HSE06-D3(BJ)//r2SCAN+rVV10 run on a-SiO2 (1.4 free OH nm⁻²), etch step (*O)SiF3 + HF(g) + NH3(g) → *OH + NH3(g) + SiF4(g) (HF breaking the last Si-O back bond, with NH3 as the proton's relay; once the site has reacted with 2 HF), Si site with initial Si-F bond lengths of 1.56, 1.57 and 1.58 Å and Si-O of 1.59 Å, cleavage of the 1.59 Å bond, 1.45 nm² surface cell (remark: not checked against measurements; one patch of a glass that a learned potential made; one site of one small amorphous model; the surface is metastable, as it has a lower form) finished: co-adsorption energy of both molecules before reaction (negative if bound) = -1.16 eV, reaction energy (from the separated reactants to the separated products) = 0.03 eV, reaction energy (from the separated reactants to the separated products, at the best site found) = -0.04 eV, reaction energy (from the separated reactants to the adsorbed products, before desorption) = -1.08 eV, desorption energy of both gaseous products = 1.12 eV
HSE06-D3(BJ)//r2SCAN+rVV10 with a ωB97M-V cluster correction run on β-Si3N4(0001) with 6.0 Cl and 6.0 NH per nm², etch step (*N)2(*NH)SiCl + HCl(g) + H2O(g) → (*N)(*NH)SiCl2 + *NH + H2O(g) (HCl breaking the Si-N back bond (to *N), with H2O as the proton's relay), 1.50 nm² cell (remark: not checked against measurements) finished: co-adsorption energy of both molecules before reaction (negative if bound) = -0.51 eV